Simulation summary

- Cu₂Sc₃ in P4/mbm: DFT-r2SCAN spectral reflectance R(λ) at 450 nm 33 %, spectral reflectance R(λ) at 550 nm 52 %, spectral reflectance R(λ) at 633 nm 62 %, spectral reflectance R(λ) at 650 nm 63 %
- Y6P5S in C2/m: DFT-r2SCAN spectral reflectance R(λ) at 450 nm 33 %, spectral reflectance R(λ) at 550 nm 33 %, spectral reflectance R(λ) at 633 nm 33 %, spectral reflectance R(λ) at 650 nm 33 %
- PtCuAgAu in P4mm: DFT-r2SCAN spectral reflectance R(λ) at 450 nm 58 %, spectral reflectance R(λ) at 550 nm 63 %, spectral reflectance R(λ) at 633 nm 66 %, spectral reflectance R(λ) at 650 nm 66 %
- CuLa₂Pt₄Sb₃ in P4̄m2: DFT-r2SCAN spectral reflectance R(λ) at 450 nm 44 %, spectral reflectance R(λ) at 550 nm 46 %, spectral reflectance R(λ) at 633 nm 47 %, spectral reflectance R(λ) at 650 nm 47 %
- Sn3AsTe2 in I4/mmm: r²SCAN+rVV10 spectral reflectance R(λ) at 450 nm 71 %, spectral reflectance R(λ) at 550 nm 74 %, spectral reflectance R(λ) at 633 nm 75 %, spectral reflectance R(λ) at 650 nm 75 %
- CPbSc₃ in Pm3̄m: DFT-r2SCAN spectral reflectance R(λ) at 450 nm 41 %, spectral reflectance R(λ) at 550 nm 45 %, spectral reflectance R(λ) at 633 nm 48 %, spectral reflectance R(λ) at 650 nm 48 %
- SiTe in P3̄m1: r²SCAN+rVV10 spectral reflectance R(λ) at 450 nm 48 %, spectral reflectance R(λ) at 550 nm 60 %, spectral reflectance R(λ) at 633 nm 57 %, spectral reflectance R(λ) at 650 nm 55 %
- Al₂Ni₆Y₃ in Im3̄m: DFT-r2SCAN spectral reflectance R(λ) at 450 nm 51 %, spectral reflectance R(λ) at 550 nm 64 %, spectral reflectance R(λ) at 633 nm 69 %, spectral reflectance R(λ) at 650 nm 69 %
- Pd₂Y₃Zn in P4/mmm: DFT-r2SCAN spectral reflectance R(λ) at 450 nm 32 %, spectral reflectance R(λ) at 550 nm 51 %, spectral reflectance R(λ) at 633 nm 58 %, spectral reflectance R(λ) at 650 nm 58 %
- La2Cu2Ga3 in C2/m: DFT-r2SCAN spectral reflectance R(λ) at 450 nm 56 %, spectral reflectance R(λ) at 550 nm 56 %, spectral reflectance R(λ) at 633 nm 56 %, spectral reflectance R(λ) at 650 nm 56 %
- CoPt₂Ti in I4/mmm: DFT-r2SCAN spectral reflectance R(λ) at 450 nm 61 %, spectral reflectance R(λ) at 550 nm 59 %, spectral reflectance R(λ) at 633 nm 57 %, spectral reflectance R(λ) at 650 nm 57 %
- AuRu₄Ti₅ in P4/mmm: DFT-r2SCAN spectral reflectance R(λ) at 450 nm 59 %, spectral reflectance R(λ) at 550 nm 56 %, spectral reflectance R(λ) at 633 nm 55 %, spectral reflectance R(λ) at 650 nm 54 %
- SrCaSn6 in P-6m2: DFT-r2SCAN spectral reflectance R(λ) at 450 nm 66 %, spectral reflectance R(λ) at 550 nm 71 %, spectral reflectance R(λ) at 633 nm 73 %, spectral reflectance R(λ) at 650 nm 73 %
- AgAs₃La₂Pt₄ in P4̄m2: DFT-r2SCAN spectral reflectance R(λ) at 450 nm 48 %, spectral reflectance R(λ) at 550 nm 46 %, spectral reflectance R(λ) at 633 nm 44 %, spectral reflectance R(λ) at 650 nm 45 %
- La3HfPd12 in P4/mmm: DFT-r2SCAN spectral reflectance R(λ) at 450 nm 52 %, spectral reflectance R(λ) at 550 nm 56 %, spectral reflectance R(λ) at 633 nm 52 %, spectral reflectance R(λ) at 650 nm 51 %
- GaSiY in P6₃/mmc: DFT-r2SCAN spectral reflectance R(λ) at 450 nm 51 %, spectral reflectance R(λ) at 550 nm 59 %, spectral reflectance R(λ) at 633 nm 64 %, spectral reflectance R(λ) at 650 nm 63 %
- ordered AgGa₀.₅Al₀.₅ in C2/c: DFT-r2SCAN spectral reflectance R(λ) at 450 nm 74 %, spectral reflectance R(λ) at 550 nm 72 %, spectral reflectance R(λ) at 633 nm 72 %, spectral reflectance R(λ) at 650 nm 72 %
- MoPd₄Pt₄ in I4/mmm: DFT-r2SCAN spectral reflectance R(λ) at 450 nm 71 %, spectral reflectance R(λ) at 550 nm 74 %, spectral reflectance R(λ) at 633 nm 75 %, spectral reflectance R(λ) at 650 nm 75 %
- AgIrMg₃ in Cmcm: DFT-r2SCAN spectral reflectance R(λ) at 450 nm 50 %, spectral reflectance R(λ) at 550 nm 57 %, spectral reflectance R(λ) at 633 nm 65 %, spectral reflectance R(λ) at 650 nm 66 %
- YMg2Sb2 in P-3m1: r²SCAN+rVV10 spectral reflectance R(λ) at 450 nm 34 %, spectral reflectance R(λ) at 550 nm 38 %, spectral reflectance R(λ) at 633 nm 31 %, spectral reflectance R(λ) at 650 nm 29 %
- Hf₅ScZr₂ in Fmm2: DFT-r2SCAN spectral reflectance R(λ) at 450 nm 56 %, spectral reflectance R(λ) at 550 nm 60 %, spectral reflectance R(λ) at 633 nm 54 %, spectral reflectance R(λ) at 650 nm 53 %
- Cu₄ZnZr₅ in P4/mmm: DFT-r2SCAN spectral reflectance R(λ) at 450 nm 43 %, spectral reflectance R(λ) at 550 nm 51 %, spectral reflectance R(λ) at 633 nm 54 %, spectral reflectance R(λ) at 650 nm 54 %
- CrNi₉V₂ in P4/mmm: DFT-r2SCAN spectral reflectance R(λ) at 450 nm 69 %, spectral reflectance R(λ) at 550 nm 68 %, spectral reflectance R(λ) at 633 nm 66 %, spectral reflectance R(λ) at 650 nm 66 %
- LaMnSi2 in Cmcm: DFT-r2SCAN spectral reflectance R(λ) at 450 nm 49 %, spectral reflectance R(λ) at 550 nm 51 %, spectral reflectance R(λ) at 633 nm 52 %, spectral reflectance R(λ) at 650 nm 52 %
- Ag₃AlLa₂Zn₄ in P4̄m2: DFT-r2SCAN spectral reflectance R(λ) at 450 nm 54 %, spectral reflectance R(λ) at 550 nm 59 %, spectral reflectance R(λ) at 633 nm 59 %, spectral reflectance R(λ) at 650 nm 60 %
- TaW2Mo3 in P4/mmm: DFT-r2SCAN spectral reflectance R(λ) at 450 nm 56 %, spectral reflectance R(λ) at 550 nm 53 %, spectral reflectance R(λ) at 633 nm 58 %, spectral reflectance R(λ) at 650 nm 59 %
- NSbZn in Cm: r²SCAN+rVV10 spectral reflectance R(λ) at 450 nm 31 %, spectral reflectance R(λ) at 550 nm 34 %, spectral reflectance R(λ) at 633 nm 40 %, spectral reflectance R(λ) at 650 nm 41 %
- GeIrS₄ in C2/m: r²SCAN+rVV10 spectral reflectance R(λ) at 450 nm 33 %, spectral reflectance R(λ) at 550 nm 29 %, spectral reflectance R(λ) at 633 nm 23 %, spectral reflectance R(λ) at 650 nm 23 %
- ordered Sr₂.₅Ca₀.₅Bi₂ in C2/m: r²SCAN+rVV10 spectral reflectance R(λ) at 450 nm 39 %, spectral reflectance R(λ) at 550 nm 38 %, spectral reflectance R(λ) at 633 nm 37 %, spectral reflectance R(λ) at 650 nm 37 %
- YTiNi in P4/nmm: DFT-r2SCAN spectral reflectance R(λ) at 450 nm 46 %, spectral reflectance R(λ) at 550 nm 48 %, spectral reflectance R(λ) at 633 nm 48 %, spectral reflectance R(λ) at 650 nm 48 %
- GaPtZr in P6̄2c: DFT-r2SCAN spectral reflectance R(λ) at 450 nm 49 %, spectral reflectance R(λ) at 550 nm 57 %, spectral reflectance R(λ) at 633 nm 54 %, spectral reflectance R(λ) at 650 nm 54 %
- CoFeNi₆ in P4/mmm: DFT-r2SCAN spectral reflectance R(λ) at 450 nm 66 %, spectral reflectance R(λ) at 550 nm 67 %, spectral reflectance R(λ) at 633 nm 69 %, spectral reflectance R(λ) at 650 nm 68 %